Computed values

According to DFT-HSE06, the Ga vacancy next to a Li-on-Zn substitution (VGa–LiZn) in monoclinic IGZO (P2/m) (ordered alloy) (remark: Li_Zn–v_Ga(-3) can rearrange into a lower defect; Li_Zn–v_Ga can rearrange into a lower defect) has a metastable transition level ε(3−/2−) measured from the VBM of 1.87 eV and a metastable transition level ε(3−/2−) measured down from the CBM of 1.11 eV.

At the r2SCAN with HSE06 band edges level, N on O's site in Lu2WO6 (P212121) (site 4a at 0.18 0.64 0.82) (remark: further charges may be stable) shows a transition level ε(−/0) measured from the VBM of 2.16 eV and a transition level ε(−/0) measured down from the CBM of 2.81 eV.